First-principles data

optB86b-vdW run on SrSn2Se4 in Fdd2, No. 43 (remark: it relaxed far from the starting structure) finished: formation energy = -0.85 eV per atom